Calculated properties

r²SCAN predicts that Na2Mo2O5(SeO3)2 (space group C2/c) has a mean Bader basin volume (Na) of 8.8 Å³, a mean Bader basin volume (Mo) of 9.1 Å³, a mean Bader basin volume (Se) of 14.6 Å³ and a mean Bader basin volume (O) of 14.9 Å³.

r2SCAN+rVV10 shifted to the HSE06 gap gives AgBr6KTe (space group No. 149) an onset of direct absorption at 1 per μm of 2.96 eV, a computed onset above band gap of 0.07 eV, an onset of direct absorption at 10 per μm of 3.29 eV, a direct absorption at 589 nm of 0.00 per μm and an efficiency of an ideal solar cell 0.5 μm thick by direct absorption of 5.1 %.

r2SCAN+U+rVV10 gives FrI3Ni (space group No. 194) an energy above hull of 0.0 meV/atom, a density of 5.82 g/cm³ and a formation energy with spin-orbit coupling of -0.861 eV/atom.

r²SCAN gives CaLaPd5Sn2 (space group No. 123) an interband ε2 (0.5 eV) of 59, an interband ε2 (0.75 eV) of 31, an interband ε2 (1 eV) of 18, an interband ε2 (1.25 eV) of 21, an interband ε2 (1.5 eV) of 16 and an interband ε2 (2 eV) of 19.

r²SCAN predicts that Co7Ir (space group No. 225) has a shear modulus of 106 GPa, a Young's modulus of 272 GPa, a Poisson ratio of 0.29, a density of 10.9 g/cm³, a hydrostatic bulk modulus of 211 GPa and a universal anisotropy index of 1.3.

r²SCAN gives Al4Au3TiY2 (space group No. 115) a mean Bader charge (Y) of 1.73 e, a mean Bader charge (Ti) of 0.95 e, a mean Bader charge (Au) of -2.98 e and a mean Bader charge (Al) of 1.13 e.

r2SCAN+U+rVV10 predicts that Br3I3Ti2 (space group No. 189) has an electron mass (in the ab plane) of 11 m_e and an electron mass (along c) of 2.8 m_e.

r²SCAN gives K2Pd3Tl (space group No. 166) a states at the Fermi level of 0.27 per eV per atom.

r2SCAN+rVV10 gives Cd2Cl6CsK (space group No. 63) a field gradient Vzz (Cs) of -3.25 ×10²¹ V/m², a field gradient's asymmetry (Cs) of 0.77, a quadrupole coupling size (Cs) of 0.270 MHz, a highest NQR line (Cs) of 0.054 MHz, a field gradient Vzz (K) of 0.74 ×10²¹ V/m² and a field gradient's asymmetry (K) of 0.40.

r²SCAN gives AgCo4Hf (space group No. 216) a magnetisation of 0.87 T and a spin polarisation at Fermi level of -52 %.

r²SCAN predicts that YSc2ZnO (space group P4/mmm) has a permittivity at 633 nm (ε1) of 0.58 and a permittivity at 633 nm (ε2) of 23.

r2SCAN+U predicts that Cr2O24P6Ti3V (space group No. 1) has a volume of 12 Å³/atom.

r²SCAN predicts that Ge4Hf2Ni4Ti (space group No. 71) has an electrons per atom (filled shells, Hf 5d) of 3.1, a band centre from the Fermi level (filled shells, Hf 5d) of -3.18 eV, an electrons per atom (filled shells, Ti 3d) of 3.0, a band centre from the Fermi level (filled shells, Ti 3d) of -1.96 eV, an electrons per atom (filled shells, Ni 3d) of 8.9 and a band centre from the Fermi level (filled shells, Ni 3d) of -2.44 eV.

r²SCAN gives AuMg8Pd2 (space group No. 71) a plasma frequency of 5.78 eV, a rms Fermi velocity of 8.55 ×10⁵ m/s, a resistivity times mean free path of 13.3 ×10⁻¹⁶ Ω m², a lowest plasma frequency of 4.65 eV, a highest plasma frequency of 6.58 eV and a resistivity times mean free path along best axis of 11.0 ×10⁻¹⁶ Ω m².

r²SCAN predicts that DyGa3 (space group No. 221) has a field gradient Vzz (Dy) of 0.00 ×10²¹ V/m², a field gradient Vzz (Ga) of 7.44 ×10²¹ V/m², a field gradient's asymmetry (Ga) of 0.00, a quadrupole coupling size (Ga) of 30.8 MHz and a highest NQR line (Ga) of 15.4 MHz.

r²SCAN gives Pd4Pt7Sb (space group C2/m) a states at Fermi level with spin-orbit coupling of 1.18 per eV per atom.

r²SCAN predicts that BaMg2Pb2 (space group No. 129) has a nearest neighbours (Mg–Pb) of 2.84 Å and a nearest neighbours (Ba–Mg) of 3.80 Å.

r²SCAN predicts that YTiSi3 (space group P63/mmc) has an energy of formation of -0.6 eV/atom.

r²SCAN predicts that BCr (space group No. 62) has a quadrupole coupling size (B) of 0.121 MHz and a highest NQR line (B) of 0.064 MHz.

r2SCAN+rVV10 gives Ag2CaTe2 (space group No. 164) a gap slope with pressure of 38.7 meV/GPa, a computed gap slope with log volume of -1.92 eV, a computed least direct gap slope with log volume of -1.92 eV and a hydrostatic bulk modulus of 49.5 GPa.

r²SCAN gives AuBaGa2Sn (space group No. 107) a width of hyperbolic range of 0.00 eV and a mean interband ε2 from 800 to 2500 nm of 27.

r2SCAN+rVV10 gives CeCl6Pt (space group No. 12) an energy of formation of -1.6 eV/atom.

r²SCAN gives CoFeTiZn (space group No. 47) a quadrupole coupling size (Zn) of 9.84 MHz and a highest NQR line (Zn) of 2.95 MHz.

r2SCAN+rVV10 gives GaLa4NTe (space group No. 63) an electrons per atom (filled shells, Ga 4p) of 2.3, a band centre from the Fermi level (filled shells, Ga 4p) of -1.18 eV, an electrons per atom (filled shells, N 2p) of 3.8, a band centre from the Fermi level (filled shells, N 2p) of -3.24 eV, an electrons per atom (filled shells, Te 5s) of 1.6 and a band centre from the Fermi level (filled shells, Te 5s) of -12.24 eV.